Simulation summary

When Cu4Mg4As3P in I4mm, No. 107 is calculated with vdW-DF3-opt2, the mean atomic volume is 16 Å³ per atom. We ran AM05 on AlBN2 in P3m1, No. 156 (under 4 GPa pressure) and found that its mean atomic volume is 8 Å³ per atom.